Computed values

Li4AlIrO6 (#5) was studied in r²SCAN, where its magnetic polarization J equals 0.23 T and its P(EF) equals -100 %.
AuIrF6 (#2) was studied in r²SCAN, where its magnetic polarization J equals 0.20 T.
Within r²SCAN, HfFe4Rh (#216) is found to have a magnetic polarization J of 1.51 T and a P(EF) of -62 %.
Within r²SCAN, Mn3Ir (#59) is found to have a magnetic polarization J of 0.80 T and a P(EF) of -31 %.
Within r²SCAN, NiCo3As3S5 (#146) is found to have a magnetic polarization J of 0.13 T and a P(EF) of 100 %.
Within r²SCAN+rVV10, Cs3P2 (#15) is found to have a magnetic polarization J of 0.062 T and a P(EF) of -100 %.
Na2SrNpF8 (#119) was studied in r²SCAN+U, where its magnetic polarization J equals 0.20 T.
Within r²SCAN+rVV10, K2NbBr2Cl4 (#12) is found to have a magnetic polarization J of 0.046 T.
ordered Ta0.8Nb0.2Ru (#123) was studied in r²SCAN, where its magnetic polarization J equals 0.019 T and its P(EF) equals 4 %.
Sr2NiPtO6 (C2/m) was studied in r²SCAN+U, where its magnetic polarization J equals 0.38 T and its P(EF) equals -100 %.
Sr2CePaN4 (#10) was studied in r²SCAN, where its magnetic polarization J equals 0.072 T and its P(EF) equals 69 %.
Ba2Sr6PdPt (#225) was studied in r²SCAN, where its magnetic polarization J equals 0.016 T and its P(EF) equals -28 %.
Within r²SCAN+U, V2Si2O7 (#227) is found to have a magnetic polarization J of 0.49 T.
Within r²SCAN+rVV10, RbMnP2Se7 (#1) is found to have a magnetic polarization J of 0.16 T and a P(EF) of 100 %.
BaYb2CoO5 (#62) was studied in r²SCAN+U, where its magnetic polarization J equals 0.29 T.
CeCo9Ga4 (#140) was studied in r²SCAN, where its magnetic polarization J equals 0.82 T and its P(EF) equals -52 %.
Fe3NiRh2 (Cmmm) was studied in r²SCAN, where its magnetic polarization J equals 1.89 T and its P(EF) equals -75 %.
Within r²SCAN+rVV10, GaNb4Te6Se2 (#44) is found to have a magnetic polarization J of 0.034 T.
Within r²SCAN, Ag2BiMnS4 (#31) is found to have a magnetic polarization J of 0.24 T and a P(EF) of 100 %.
Within r²SCAN, Hf2MnFe3 (#166) is found to have a magnetic polarization J of 0.96 T and a P(EF) of 35 %.
Within r²SCAN, CePaVO6 (#163) is found to have a magnetic polarization J of 0.18 T and a P(EF) of 100 %.
RbTl2NpBr6 (#14) was studied in r²SCAN+U, where its magnetic polarization J equals 0.12 T.
Within r²SCAN, EuRhH5 (P212121) is found to have a magnetic polarization J of 1.19 T and a P(EF) of 99 %.
Within r²SCAN+rVV10, GaCr2Te4 (#227) is found to have a magnetic polarization J of 0.41 T and a P(EF) of 68 %.